Simulation summary

formula; symmetry; system; functional; remark; result
zinc blende SiGe; -; C_{Si}-Va_{Si} complex, an ordered alloy, charge -1, spin 1/2, about Cs symmetry, nucleus: Ge with 3 Si at 2.41 to 2.44 Å, with the most spin, mean of 2 alike; HSE; "the ground state is unsure; may be spin-contaminated; the isotropic part lacks core polarization"; "isotropic ⁷³Ge hyperfine coupling a -158 MHz; axial ⁷³Ge hyperfine coupling b (A∥ = a + 2b) -13.5 MHz"
borophosphosilicate glass (BPSG) with 3 B and 2 P atoms per 14 Si atoms (Si28B6P4O75 cell); -; reaction P=O + H2O → P(OH)-OH of one molecule with one P=O bond, at one 1.46 Å bond picked for a low product, with the attacked P bonded to 4 O, and the double bond's O to 1 P; r2SCAN+rVV10; "barely checked against measurements; the glass is a bond-switching model; probably about 0.2 eV too low, to judge by coupled cluster on molecules"; transition-state energy (relative to the free gas and the empty glass) 1.40 eV
wurtzite GaN; P63mc; Ga on N's site, net spin 3 μB at charge +1 and 2 μB at charge 0; HSE; such values missed their lab check; "relaxation energy (charge +1, from the geometry of charge 0) 0.56 eV; Huang Rhys factor (charge +1, from the geometry of charge 0) 14; effective phonon energy (charge +1, along the +1/0 configuration coordinate) 34 meV; relaxation energy (charge 0, from the geometry of charge +1) 0.59 eV; Huang Rhys factor (charge 0, from the geometry of charge +1) 14; effective phonon energy (charge 0, along the +1/0 configuration coordinate) 37 meV"
polar orthorhombic (Pca21) ZrO2 with Si on 6.25% of the cation sites; -; (001) thin film under -2% epitaxial strain, equal biaxial, one Zr30Si2O64 SQS supercell, single-domain, Cartesian 1 along the longest lattice vector of the polar cell, 3 along +P with fluorite as the zero of polarization; GGA-PBEsol; "not checked against measurements; functionals disagree widely"; piezoelectric constant e33 -1.54 C/m²
a-InZnO (In:Zn = 5:1); -; "O atom (bonded to 4 In; 3.12 Å from the defect) at an O vacancy (charge 0; the missing O was bonded to 4 In; nearest metals In at 2.0 Å, In at 2.1 Å, In at 2.3 Å, In at 2.4 Å and In at 3.5 Å)"; r²SCAN; "not checked against measurements; a learned potential made the glass; it may ionize in a larger cell; with the core hole its sign may differ"; "initial-state O 1s binding-energy shift (relative to its element's mean in the defect-free film) 0.24 eV; initial-state O 1s binding-energy shift (relative to the same atom without the defect) 0.05 eV"
gas-phase reaction GeMe3(OPh) → GeMe3 + OPh; -; -; ωB97M-V//PBE0-D3(BJ); not checked against measurements; "bond dissociation enthalpy at 298 K 328.7 kJ/mol; Gibbs energy of reaction at 298 K and 1 bar 274 kJ/mol; Gibbs energy of reaction at 500 K and 1 bar 235 kJ/mol; Gibbs energy of reaction at 700 K and 1 bar 196 kJ/mol"
TaCl(ads) on Al3Ta(110) with Al termination; -; -; rev-vdW-DF2; this method missed its lab check; formation energy (against Ta(s), HCl(g) and H2(g)) -0.19 eV
amorphous InGaZnO4; -; "O atom (bonded to 1 In, 1 Ga and 1 Zn; 2.58 Å from the defect) at interstitial H (charge -1; as H on metal; nearest metals Zn at 1.6 Å, Ga at 1.8 Å, Ga at 2.7 Å, In at 3.1 Å and Ga at 3.3 Å)"; r²SCAN; "such values missed their lab check; a learned potential made the glass; usually not the lowest form at this charge"; "quadrupole coupling C_Q of ¹⁷O 4.71 MHz; field-gradient asymmetry η 0.48"
L12 MgAg3; -; structure optimized with r2SCAN; HSE; -; product ρλ of resistivity and mean free path (constant mean free path) 8.66 ×10⁻¹⁶ Ω m²
the reaction CH3N(C)CH2* → CH3N(C)CH* + H* on Ru(0001); -; -; RPBE//rev-vdW-DF2; -; activation barrier from the adsorbed reactant 0.71 eV
hexagonal WC; P-6m2; r2SCAN structure; r2SCAN+SOC + Boltzmann transport with a constant mean free path; the same calculation in r2SCAN missed its lab check; "ordinary weak-field Hall coefficient at 295 K (negative if electron-like) (field along a) 10.6 ×10⁻¹⁰ m³/C; ordinary weak-field Hall coefficient at 295 K (negative if electron-like) (field along c) 16.2 ×10⁻¹⁰ m³/C; ordinary weak-field Hall coefficient at 295 K (negative if electron-like) (averaged over directions) 12.5 ×10⁻¹⁰ m³/C"
aqueous-phase [In(C9H6NO)(H2O)4]2+; -; "octahedral, singlet, ligand bound by 1 phenolic O and 1 ring N; ligand, in any protonation state: 8-hydroxyquinolinate"; B3LYP-D4/C-PCM with 12 explicit outer waters; -; "mean bond length from In to the ligand's phenolic O 2.180 Å; mean bond length from In to the ligand's ring N 2.232 Å; mean bond length from In to water 2.202 Å; number of hydrogen bonds donated to the outer waters 8; number of hydrogen bonds accepted from the outer waters 2"
the reaction 2 Ir(C2H4)2Cp(g) + 9 AlH3(N(CH3)3)(g) → Ir2Al9(s) + 2 CpH(g) + 9 N(CH3)3(g) + 4 C2H4(g) + 25/2 H2(g); -; -; CCSD(T) with measured sublimation enthalpies and rev-vdW-DF2's formation energy of the solid; -; reaction enthalpy at 298 K -4.13 eV
reaction Rh(Me-amd)* + H* → Rh* + HMe-amd* on Al/Rh-terminated RhAl(110); -; HMe-amd: N,N'-dimethylacetamidine, Me-amd: N,N'-dimethylacetamidinate; rev-vdW-DF2; this method puts whole depositions too far uphill; reaction energy (each species adsorbed separately) 0.41 eV
gaseous PbF2; -; name: lead difluoride; binary-encounter-Bethe (BEB) theory on Hartree-Fock orbitals with an ωB97M-V threshold; "not checked against measurements; too low, as an outer core shell is left out"; "peak total electron-impact ionization cross section 5.27 Å²; electron energy at the peak of the ionization cross section 96 eV"
gas-phase ion-pair formation e⁻ + TaCl4(OiPr) → TaCl3(OiPr)⁺ + Cl⁻ + e⁻; -; -; ωB97M-V//ωB97X-D3(BJ); not checked against measurements; thermochemical threshold energy at 0 K 6.60 eV